DFT results

orthorhombic MnFeGaBi (100) surface (Pmn21, orthorhombic), 6.2 Å slab by PBE -> DOS near E_F (about ±0.2 eV) 0.697 states/eV per atom, spin polarisation near the Fermi level -33.90 %, largest single-site spin moment (m_max) 3.211 Bohr magnetons
body-centered cubic Ta (111) surface, 6.6 Å slab by LDA -> DOS near E_F (about ±0.2 eV) 1.116 states/eV per atom
PtNiAl3, (11-20) surface slab, roughly 8 Å in thickness, outermost Al sites occupied by Ge by r2SCAN -> DOS near E_F (about ±0.2 eV) 0.363 states/eV per atom
orthorhombic Au2AgSn (001) surface (Cmcm, orthorhombic), 12.3 Å slab by LDA (VWN) (remark: doubtful) -> DOS near E_F (about ±0.2 eV) 0.315 states/eV per atom
LaY (P-6m2), (11-20) surface, 5.4 Å film by PBEsol -> DOS near E_F (about ±0.2 eV) 2.022 states/eV per atom
hexagonal TaVN2 (P-6m2, hexagonal) by PBE (remark: doubtful) -> DOS near E_F (about ±0.2 eV) 0.086 states/eV per atom
TiGa3, (100) surface slab, roughly 8 Å in thickness, outermost Ga sites occupied by Al by PBE -> DOS near E_F (about ±0.2 eV) 0.734 states/eV per atom
tetragonal MoAs (110) surface (I41md, tetragonal), 5.9 Å slab by PBEsol -> DOS near E_F (about ±0.2 eV) 0.730 states/eV per atom
rhombohedral Ti2CN (11-20) surface (R-3m, rhombohedral), 9.0 Å slab by PBEsol -> DOS near E_F (about ±0.2 eV) 0.450 states/eV per atom
BaAg2As2 (I4/mmm) by PBEsol -> DOS near E_F (about ±0.2 eV) 0.413 states/eV per atom
Pt2GeSi (Pmma), (100) surface, 4.9 Å film by vdW-DF -> DOS near E_F (about ±0.2 eV) 0.156 states/eV per atom
PtCuSn2, (10-10) surface slab, roughly 11 Å in thickness, outermost Sn sites occupied by Ge by PBE -> DOS near E_F (about ±0.2 eV) 0.498 states/eV per atom
AgAl3 (P-6m2), (11-20) surface, 13.0 Å film by PBEsol (remark: doubtful) -> DOS near E_F (about ±0.2 eV) 0.468 states/eV per atom
Heusler FeCo2In (Fm-3m), (110) surface, 4.2 Å film by PW91 -> DOS near E_F (about ±0.2 eV) 1.222 states/eV per atom, spin polarisation near the Fermi level -57.16 %, largest single-site spin moment (m_max) 2.736 Bohr magnetons
orthorhombic NiFe (100) surface (Pmmn, orthorhombic), 7.5 Å slab by PBEsol -> DOS near E_F (about ±0.2 eV) 1.073 states/eV per atom, spin polarisation near the Fermi level -63.70 %, largest single-site spin moment (m_max) 2.917 Bohr magnetons
AlSb (I-4m2) by r2SCAN -> DOS near E_F (about ±0.2 eV) 0.368 states/eV per atom, average v_F 12.12 10⁵ m/s
orthorhombic PtPdGeSi (010) surface (Pmc21, orthorhombic), 18.3 Å slab by MS2 -> DOS near E_F (about ±0.2 eV) 0.341 states/eV per atom
Au2Cu (P-3m1), (0001) surface, 20.1 Å film by PBE -> DOS near E_F (about ±0.2 eV) 0.290 states/eV per atom
PdNiSi4 (R-3m), (11-20) surface, 5.9 Å film by r2SCAN (remark: doubtful) -> DOS near E_F (about ±0.2 eV) 0.422 states/eV per atom
cubic ZrGe (Fm-3m, cubic) by PBEsol -> DOS near E_F (about ±0.2 eV) 0.250 states/eV per atom, average v_F 4.684 10⁵ m/s
BaSn5, (11-20) surface slab, ~8 Å thick by PBEsol (remark: doubtful) -> DOS near E_F (about ±0.2 eV) 0.693 states/eV per atom
Ag2CuSn (Pm), (010) surface, 16.0 Å film by PBEsol -> DOS near E_F (about ±0.2 eV) 0.314 states/eV per atom
SrSnP (P4/nmm), (100) surface, 8.6 Å film by PBEsol -> DOS near E_F (about ±0.2 eV) 0.362 states/eV per atom
trigonal Ga2NP (P3m1, trigonal) by PBE -> DOS near E_F (about ±0.2 eV) 0.077 states/eV per atom